{"formula": "Mo (molybdenum)", "sg": "Im-3m", "case": "Ta–vacancy complex (Ta_Mo–V_Mo), in the lowest form on its migration path", "xc": "GGA-PBEsol", "remark": "a rival form or path lies close; this method missed its lab check", "minimum principal component of the elastic dipole tensor (positive = expansive) [eV]": -6.7, "median of the three elastic dipole tensor eigenvalues (positive when the crystal tends to expand) [eV]": -6.7, "P_1 (elastic dipole principal values ordered P_1 ≥ P_2 ≥ P_3, positive for dilatation of the crystal) [eV]": -6.4}
{"formula": "aqueous [Sc(C2H5NO2)(OH)(H2O)4]²⁺", "case": "pentagonal bipyramidal, singlet, ligand bound by 2 carboxyl O, protonated at amine N; ligand, in any protonation state: glycinate", "xc": "B3LYP-D4/C-PCM with no outer waters", "O–H distance for the bond involving the most positive hydrogen atom [angstrom]": 0.971, "vibrational ZPE [kJ/mol]": 504.4, "coordination number of scandium": 7}
{"formula": "the gas-phase dissociative ionization e⁻ + Sn(OH)2 → Sn(OH) + OH⁺ + 2 e⁻", "xc": "CCSD(T)//ωB97X-D3(BJ)", "remark": "not checked against measurements", "thermodynamic energy threshold E_thr at 0 K [eV]": 17.07}
{"formula": "Cd impurity at the (11-21) symmetric tilt boundary with [1-100] tilt axis in hexagonal close-packed Ti", "case": "one solute atom per 0.74 nm²", "xc": "GGA-PBEsol", "remark": "the same calculation in r2SCAN missed its lab check", "minimum segregation energy over all sites, relative to a substitutional site in bulk Ti (negative if bound) [eV]": -0.15}
{"formula": "elementary step CH₃I* → CH₃* + I* at the Al/Sc-terminated (111) surface of Al₃Sc", "xc": "rev-vdW-DF2", "remark": "not checked against measurements", "reaction energy with each species adsorbed separately [eV]": -1.53}
{"formula": "hydroxylated α-Al₂O₃ (0001) facet with bridge-bonded OH at a surface concentration of 15.3/nm²", "case": "F atom (bonded to W) of intact adsorbed WF6, coverage 0.73 per nm²", "xc": "PBEsol ΔSCF on r²SCAN+rVV10 geometries", "remark": "its lab check passed, but had no case like this; a bond of the surface opens; less sure, as electrons probably drifted into a level that the hole pulls down", "F 1s BE (vs. E_vac of the adsorbate-free surface, one-point calibration to experiment) [eV]": 689.90}
{"formula": "SiF₂I/NiSi(010) (Ni/Si-terminated, axis convention b < a < c)", "xc": "rev-vdW-DF2", "remark": "this method missed its lab check", "formation energy relative to HF(g), SiH₄(g), HI(g) and H₂(g) [eV]": -4.27}
{"formula": "gaseous cyclo[C(CCH2)CHCHCHCH]", "case": "10 Pa in 100 Pa of N2", "xc": "unimolecular rate theory on PBE0-D3(BJ)", "remark": "the same calculation in ωB97M-V missed its lab check on main-group rates; faster routes may be missing", "decadic logarithm of the maximum total rate coefficient for single-step unimolecular decomposition in s⁻¹ at 100 °C": -30.5, "decadic logarithm of the maximum total rate coefficient for single-step unimolecular decomposition in s⁻¹ at 200 °C": -20.4, "decadic logarithm of the maximum total rate coefficient for single-step unimolecular decomposition in s⁻¹ at 300 °C": -13.9, "decadic logarithm of the maximum total rate coefficient for single-step unimolecular decomposition in s⁻¹ at 400 °C": -9.2, "conservative (lower-bound) decomposition temperature, total one-step unimolecular rate of 0.01 s⁻¹ [°C]": 650}
{"formula": "AlCl₃ on hydroxylated β-phase Ga₂O₃(010), 5.8 terminal and 5.8 bridging OH per nm²", "case": "coverage 0.73 per nm², reacted: split into AlCl2 (on O) and Cl (on Ga), 1 Al-Cl bond opened", "xc": "ωB97M-V//r²SCAN+rVV10", "remark": "not checked against measurements; counts from the monomer, though the vapour can be largely dimers; other products may be lower", "reactive adsorption energy from the gas (negative if exothermic) [eV]": -3.15}
{"formula": "vacuum-separated Hf₀.₅Zr₀.₅O₂ (010) slab containing 4 cation planes and constructed from the non-centrosymmetric orthorhombic structure (space group Pca2_1)", "case": "polar axis c, Hf and Zr in alternate planes, bare", "xc": "r²SCAN+rVV10", "remark": "not checked against measurements", "mean cation–O bond length for 2-coordinate O at the surface [angstrom]": 1.98, "average q_Bader of surface O bound to 2 cations [e]": -1.23, "mean cation–O bond length for 4-coordinate O at the surface [angstrom]": 2.22, "average q_Bader of surface O bound to 4 cations [e]": -1.37}
{"formula": "polar Pca2₁ phase of Hf₀.₅Zr₀.₅O₂ with 6.25 cat.% La and compensating vacancies on 1.56% of O sites", "case": "(111) film at +2% biaxial strain, one quasi-random Hf15Zr15La2O63 cell, uniform polarization reversal with oxygen crossing the cation planes, through Pbcm", "xc": "LDA", "remark": "the same calculation in r2SCAN+rVV10 missed its lab check; real films switch at far lower fields", "homogeneous-switching coercive field from the path's steepest slope, forward [MV/cm]": 19.3, "theoretical intrinsic coercivity from the steepest slope of the polarization-reversal path, backward [MV/cm]": 17.4}
{"formula": "surface-bound SiBr₂Cl₂ on silicon-terminated C54-TiSi₂(111)", "xc": "rev-vdW-DF2", "remark": "this method missed its lab check on binding energies", "harmonic Gibbs free energy of adsorption at 10 Pa and 200 °C [eV]": 0.86, "harmonic Gibbs free energy of adsorption at 10 Pa and 300 °C [eV]": 1.12, "harmonic Gibbs free energy of adsorption at 10 Pa and 400 °C [eV]": 1.37}